DFT results

At the DFT (PBEsol) level, tetragonal ZrLu2Mg2 in I4/mmm shows a frequency of the lowest Γ-point optical mode (negative values denote imaginary frequencies) of 70.15 cm-1.
At the r2SCAN meta-GGA level, hexagonal Sc2CSb in P63/mmc (on the lattice of Ti2CSb) shows a frequency of the lowest Γ-point optical mode (negative values denote imaginary frequencies) of 90.69 cm-1.